Simulation summary

r2SCAN predicts that tetragonal MgTiPt₂Bi₂ [#122] has a reflectance (450 nm) of 55 %, a reflectance (550 nm) of 49 %, a reflectance (633 nm) of 49 % and a reflectance (650 nm) of 49 %.
r2SCAN predicts that orthorhombic CaRu₂GaC [#63] has a reflectance (450 nm) of 48 %, a reflectance (550 nm) of 50 %, a reflectance (633 nm) of 55 % and a reflectance (650 nm) of 56 %.
r2SCAN gives hexagonal LaSc₃ [#187] a reflectance (450 nm) of 62 %, a reflectance (550 nm) of 62 %, a reflectance (633 nm) of 65 % and a reflectance (650 nm) of 65 %.
r2SCAN predicts that tetragonal Au₇GeBi₂ [#115] has a reflectance (450 nm) of 59 %, a reflectance (550 nm) of 67 %, a reflectance (633 nm) of 71 % and a reflectance (650 nm) of 72 %.
r2SCAN gives BaPtZn [Pnma] a reflectance (450 nm) of 42 %, a reflectance (550 nm) of 49 %, a reflectance (633 nm) of 59 % and a reflectance (650 nm) of 59 %.
r2SCAN gives tetragonal Pd₉Bi₂Sb [#123] a reflectance (450 nm) of 63 %, a reflectance (550 nm) of 65 %, a reflectance (633 nm) of 66 % and a reflectance (650 nm) of 66 %.
r2SCAN predicts that hexagonal SrIr [#194] has a reflectance (450 nm) of 43 %, a reflectance (550 nm) of 41 %, a reflectance (633 nm) of 39 % and a reflectance (650 nm) of 37 %.
r2SCAN predicts that tetragonal YNiRhGe₂ [#129] has a reflectance (450 nm) of 47 %, a reflectance (550 nm) of 49 %, a reflectance (633 nm) of 50 % and a reflectance (650 nm) of 53 %.
r2SCAN gives PrMn2Si2 [I4/mmm] a reflectance (450 nm) of 46 %, a reflectance (550 nm) of 51 %, a reflectance (633 nm) of 45 % and a reflectance (650 nm) of 45 %.
r2SCAN gives orthorhombic NdCoAl₄ [#51] a reflectance (450 nm) of 51 %, a reflectance (550 nm) of 52 %, a reflectance (633 nm) of 55 % and a reflectance (650 nm) of 56 %.
r2SCAN gives trigonal CaScNi₂Ge₂ [#164] a reflectance (450 nm) of 37 %, a reflectance (550 nm) of 49 %, a reflectance (633 nm) of 47 % and a reflectance (650 nm) of 46 %.
r2SCAN gives tetragonal ScHfCo₂ [#123] a reflectance (450 nm) of 49 %, a reflectance (550 nm) of 45 %, a reflectance (633 nm) of 42 % and a reflectance (650 nm) of 42 %.